Simulation summary

tetragonal O₄SnZn₂ (space group No. 91), Ge(Zn) defect, substitutional site 4a, coordination number 6 with O ligands, mean bond length at the site 2.13 Å / DD-RSH-CAM + a hydrogenic model with r²SCAN's band mass (remark: a lower state may be missing; the host's gap may be too wide) / E(+2/+1) - E_VBM: 4.67 eV / E_CBM - E(+2/+1): 0.11 eV / E(+1/0) - E_VBM: 4.75 eV / E_CBM - E(+1/0): 0.03 eV
amorphous HfO₂ surface with an OH density of 6.7 nm⁻², reaction [C4H9S]* + Hf(MeCp)2Me(OMe) → Me* + [C4H9S]Hf(MeCp)2(OMe) (Hf(MeCp)2Me(OMe) = methoxo(methyl)bis(methylcyclopentadienyl)hafnium) at a full inhibitor layer of butanethiol (bound by BuSH + OH* → C4H9S* + H2O; 3.3 per nm²), less one molecule per cell,, 1.19 nm² supercell, gas pressure 10 Pa / transition-state theory on r²SCAN+rVV10 (remark: not checked against measurements; one patch of a glass that a learned potential made; with estimated vibrations) / log10 of the forward prefactor in s⁻¹ at 250 °C, with the adsorbed state as the initial state: 10.4 / log10[k(250 °C)/s⁻¹] for the adsorbed precursor state reacting: -2.9
reaction Al(N(CH3)2)2(CH3)* → Al(N(CH3)2)(CH3)* + N(CH3)2* on Al-terminated Al3Ti(110) / optB88-vdW//rev-vdW-DF2 (remark: the same calculation in rev-vdW-DF2 missed its lab check) / energy barrier for the surface reaction from the adsorbed initial state: 0.80 eV / transition-state energy relative to the gas-phase reactant: -1.84 eV
InGaZnO₄ quenched into the amorphous state at 3 K ps⁻¹, In atom (with a share of the trapped electrons; neighbours O at 2.10, 2.19, 2.22 and 2.27 Å; nearest metal Ga at 2.71 Å; 1.64 Å from the defect) at an O vacancy holding one H (charge -1; as H on metal; the missing O was bonded to 1 In and 2 Ga; nearest metals Ga at 1.6 Å, In at 1.6 Å, Ga at 2.2 Å, In at 3.1 Å and Ga at 3.6 Å) / HSE06 on r²SCAN geometries (remark: such values missed their lab check, which had only other elements; a learned potential made the glass; metals trap two of the electrons, and in HSE06 such forms are almost never as stable as charge +1) / ¹¹⁵In quadrupolar coupling constant C_Q: -152 MHz / ηQ: 0.69
bare Cu(111) slab, reaction Ta(NMe2)5 → Ta(NMe2)4* + NMe2* (Ta(NMe2)5 = pentakis(dimethylamido)tantalum), A = 0.88 nm² per cell / optB88-vdW//r²SCAN+rVV10 (remark: r2SCAN+rVV10 missed its lab check on barriers; crowded by its periodic images) / activation barrier relative to the adsorbed state: 1.41 eV / ΔETS (vs. separated reactants): 0.07 eV
gas-phase dissociation CF3SF5⁺ (in loosely held pieces) → SF5 + CF3⁺, parent molecule: trifluoromethylsulfur pentafluoride / ωB97M-V//ωB97X-D3(BJ) (remark: not checked against measurements) / ΔE of dissociation at 0 K: 1.45 eV
the reaction Mo(CH2CHCH2)(CO)2* → Mo(CO)2* + CH2CHCH2* on Mo(110) / harmonic transition-state theory on rev-vdW-DF2 (remark: this method missed its lab check on barriers; the barrier may be too low, as DFT didn't follow the whole path) / log10(k1/s⁻¹), forward step, T = 200 °C: 6.1 / log10(k1/s⁻¹), forward step, T = 300 °C: 7.3 / log10(k1/s⁻¹), forward step, T = 400 °C: 8.1 / log10 of the reverse rate constant in s⁻¹ at 300 °C, per site at unit coverages: 5.6
gas-phase dissociation InMe(OH)2 → In(OH)2 + CH3 / r²SCAN-D4//ωB97X-D3(BJ) (remark: not checked against measurements) / ΔE_diss(0 K): 2.34 eV
solid-state Al(C₄H₁₀O)Cl₃ whose C₄H₁₀O unit is written CCOCC in SMILES, crystalline molecular solid, P21/c symmetry, primitive-cell Z = 4 / rev-vdW-DF2 / average aluminum–chlorine bond length: 2.132 angstrom / average aluminum–oxygen bond length: 1.848 angstrom / intermolecular d_min(Cl···H): 2.78 angstrom / shortest intermolecular d(Cl···Cl): 3.44 angstrom / shortest intermolecular d(H···H): 2.30 angstrom / intermolecular d_min(Al···C): 4.07 angstrom
orthorhombic Si₂Zr (space group No. 63), Hᵢ defect, a further low-energy site, H surrounded by 1 Si and 2 Zr, offset 1.47 Å from the closest undisplaced Si position / DFT (r2SCAN) (remark: rough, from a coarse k-mesh) / relaxation volume ΔV_rel: 3.5 Å^3
the gas-phase dissociation MoCl(CO)2 → Mo(CO)2 + Cl / PBE0-D3(BJ)//ωB97X-D3(BJ) (remark: not checked against measurements; a ground state's spin is unsure) / ΔE_diss(0 K): 4.31 eV
hydroxylated α-cristobalite SiO₂(101) with 4.9 single silanols per nm², reaction O-SiMe2(NMe2)* + H2O → O-SiMe2(OH)* + HNMe2 (co-reactant's ligand exchange; following O-H* + SiMe2(NMe2)2 → O-SiMe2(NMe2)* + HNMe2; the grafted Si is bonded to one O of the surface), A = 1.63 nm² per surface cell / ωB97M-V//r²SCAN+rVV10 with a CCSD(T) cluster correction (remark: r2SCAN+rVV10 missed its lab check on barriers; a higher saddle may lie on the way) / Ea from the adsorbed state: 1.00 eV / relative energy of the transition state (zero = separated reactants): 0.31 eV / reverse activation barrier measured from the adsorbed final state: 0.72 eV
Hf(HCl)(NH)Cl2 adsorbed on Hf/N-terminated HfN(100) / RPBE//rev-vdW-DF2 (remark: the same calculation in rev-vdW-DF2 missed its lab check) / ΔE_form (ref. Hf(s), HCl(g), NH₃(g), H₂(g)): -4.48 eV
amorphous In-Ga oxide (In:Ga = 1:1), O atom (bonded to 3 In and 1 Ga; 2.93 Å from the defect) at interstitial H (charge +1; as a hydroxyl; nearest metals Ga at 2.5 Å, Ga at 2.6 Å, In at 2.7 Å, In at 3.0 Å and In at 3.0 Å) / HSE06 on r²SCAN geometries (remark: such values missed their lab check; a learned potential made the glass) / ¹⁷O quadrupole coupling C_Q (eQV_zz/h): 3.20 MHz
bare Cu(111) vs. hydroxylated monoclinic ZrO₂(1̄11) (4.5 bridging OH nm⁻²), initial uptake of HfI4 with no inhibitor, precursor supplied at 10 Pa / transition-state theory on r²SCAN+rVV10 (no better than guessing on published processes) (remark: this method missed its lab check on sticking probabilities; first steps on ideal surfaces, not a film's selectivity; this approach missed its lab check on selectivity; uptake on Cu(111) may be too high; uptake on ZrO2 may be too high) / log10 of the Cu(111)/ZrO₂ uptake rate ratio at 150 °C: 0.0 / log10 of the Cu(111)/ZrO₂ uptake rate ratio at 250 °C: 0.0 / log10 of the Cu(111)/ZrO₂ uptake rate ratio at 350 °C: 0.0
interstitial O in amorphous In-Ga oxide (In:Ga = 3:1), at a site where it rests at charge 0 as a peroxide ion, with O bonded to Ga at 2.04 Å, In at 2.14 Å, and O bonded to In at 2.16 Å, In at 2.32 Å, In at 2.40 Å / hybrid DFT (HSE06) (remark: a learned potential made the glass; not checked against measurements, and a related check on crystals missed; one site in one model) / E(0/-2) - E_VBM: 1.83 eV
gas-phase reaction Se(iPr)2 → SeH(iPr) + propene / transition-state theory on PBE0-D3(BJ) (remark: not checked against measurements) / log10 of the high-pressure-limit rate constant in s⁻¹ at 200 °C: -11.5 / log10 of the high-pressure-limit rate constant in s⁻¹ at 300 °C: -7.0 / log10 of the high-pressure-limit rate constant in s⁻¹ at 400 °C: -3.7
Rh (space group Fm-3m), Al-C pair (Al on Rh's site and interstitial C), 108-site supercell, 3.36 Å apart, sharing 3 host neighbours, C beside 6 Rh / PBEsol on rescaled r²SCAN geometries (remark: not checked against measurements) / Eb (positive if bound): 0.123 eV
amorphous In-Zn oxide (In:Zn = 1:1), O atom (bonded to 1 In and 3 Zn; 2.84 Å from the defect) at an O vacancy holding one H (charge +1; as H on metal; the missing O was bonded to 1 In and 3 Zn; nearest metals Zn at 1.9 Å, Zn at 2.0 Å, Zn at 2.1 Å, Zn at 2.7 Å and In at 3.0 Å) / DFT (r2SCAN) (remark: such values missed their lab check; a learned potential made the glass; includes a lasting rearrangement of the glass) / ¹⁷O quadrupole coupling C_Q (eQV_zz/h): 2.98 MHz / ηQ: 0.05
Σ5 (210)[001] symmetric tilt CSL boundary of an L1_2 Al₃Sc bicrystal with carbon in interstitial boundary sites, 2.68 solute atoms/nm² / LAK + Landauer transport (remark: the same calculation in r2SCAN missed its lab check on pure metals' clean boundaries) / RA_doped − RA_clean: 0.91 fΩ m² / AR: 2.48 fΩ m² / 1 − T̄ (T̄ = mean electron transmission probability): 58.8 % / ballistic Landauer conductance per unit area: 0.2369 ×10¹⁵ S/m²
a free-standing (101) film of 6 cation layers cut from polar orthorhombic (Pca21) ZrO2, polar axis c, with 1 × (OH⁻ added on the positive face and H⁺ added on the negative face) per 37 Å² cell / one-shot HSE06 on r²SCAN+rVV10 orbitals and geometries (remark: not checked against measurements) / γ_surf (mean of both faces, relative to the crystal and free H2O at 0 K): 1.16 J/m^2 / relative energy (references: bulk monoclinic P21/c and free H₂O, 0 K): 508.3 meV per cation / relative energy of the parent bulk polymorph, referenced to bulk monoclinic P21/c: 62.4 meV per cation / formation energy per pair of surface charges from the clean film and H₂O (negative when energetically favoured): -2.477 eV
bare W(110) slab, reaction MoCp2H2 → MoH(C5H5)2* + H* (MoCp2H2 = bis(cyclopentadienyl)dihydridomolybdenum) at a full inhibitor layer of (dimethylamino)trimethylsilane (bound by SiMe3(NMe2) → SiC5H14N* + ½ H2; 2.0 per nm²), less one molecule per cell,, A = 1.48 nm² per cell / r²SCAN+rVV10 (remark: not checked against measurements) / reaction energy to the adsorbed products, relative to the separated reactants: -4.20 eV
gaseous bis(acetylacetonato)nickel (Ni(acac)2), C atom (bonded to H and 2 C; one of 2 alike), free gas-phase molecule / r²SCAN on r²SCAN+rVV10 geometries / Bader charge on C in the ground state: 0.02 e / net Bader charge of the core-ionized carbon atom, core-hole charge included: -1.27 e
alpha-GaN, Sb(N) defect, charge 0, atom: Ga with 3 N at 1.94 Å and 1 Sb at 2.37 Å, 2.4 Å from the defect / PBEsol ΔSCF on r²SCAN geometries (remark: such values missed their lab check, which had only other elements) / Ga 2p core-level binding energy shift from the defect-free crystal: -0.14 eV
a-InGaO (In:Ga = 2:1), O atom (bonded to 2 In and 1 Ga at 1.81 to 2.15 Å), defect-free, melt-quenched sample 1 / HSE06 on r²SCAN geometries (remark: such values missed their lab check; a learned potential made the glass) / ¹⁷O quadrupole coupling C_Q (eQV_zz/h): 6.43 MHz
unimolecular decomposition of ZrCl₃(NC₄H₈)(g) to ZrCl₂(NC₄H₈)(g) and Cl(g), ligand: pyrrolidino / B2GP-PLYP-D3(BJ)//ωB97X-D3(BJ) (remark: not checked against measurements) / ΔE_diss(0 K): 5.08 eV
bare Ru(0001), reaction MoO2Cl2 → MoOCl2* + O* at a full inhibitor layer of trimethoxy(propyl)silane (bound by Si(nPr)(OMe)3 → SiC6H15O3* + ½ H2; 1.9 per nm²), 1.57 nm² cell, gas at 10 Pa / transition-state theory on rev-vdW-DF2//r²SCAN+rVV10 (remark: not checked against measurements; from a constrained structure, not a true saddle; the inhibitors move aside, over an unknown barrier; the top may be a constrained point on the way into the layer; with estimated vibrations) / common logarithm of the rate coefficient for the reverse process (per second) at 400 °C: 1.3
elementary step SiCl₂I₂* + * → SiCl₂I* + I* on NbSi₂(101̄2) with Si termination / harmonic transition-state theory on RPBE//rev-vdW-DF2 (remark: the saddle is mainly another motion than the bond's breaking) / log10 of the reverse rate constant in s⁻¹ at 300 °C, per site at unit coverages: -1.2 / log10 of the probability of reaction per surface impingement from the gas at 300 °C: -10.2
gaseous SiMeCl⁺, doublet, cation of: chloro(methyl)silicon / ωB97X-D3(BJ) / net Hirshfeld charge on the Si atom: 0.70 e / Hirshfeld charge of the methyl ligand: 0.18 e / net Hirshfeld charge on the Cl atom: 0.11 e / net Hirshfeld spin population at the Si site: 0.68 / Hirshfeld spin population of the methyl group: 0.20 / net Hirshfeld spin population at the Cl site: 0.12
wurtzite AlN (space group P63mc), O on N's site next to a vacancy of Al, charge 0, spin 1, about Cs symmetry, nucleus: O with 3 Al at 1.82 Å, part of the defect, 3.55 Å from the atom with the most spin / hybrid DFT (HSE06) / oxygen-17 hyperfine interaction tensor eigenvalue closest to zero: 1.03 MHz / ¹⁷O HFC principal value Aii (second largest in magnitude): 1.27 MHz / ¹⁷O HFC principal value Aii (greatest in magnitude): 1.53 MHz / core spin-polarisation contribution to A_iso(¹⁷O): 0.02 MHz
the gas-phase reaction AlH2(NiPr2) → AlH2(NHiPr) + propene / r²SCAN-D4//PBE0-D3(BJ) (remark: not checked against measurements) / one-step enthalpy of the transition state relative to the reactants at 298 K: 277.9 kJ mol⁻¹
the gas-phase dissociative ionization e⁻ + Hf(NMe2)3(OEt) → Hf(NMe2)2(OEt) + NMe2⁺ + 2 e⁻ / ωB97M-V//ωB97X-D3(BJ) (remark: not checked against measurements; a ground state's spin is unsure; the ion is taken intact, though it has a lower isomer) / thermodynamic energy threshold E_thr at 0 K: 12.92 eV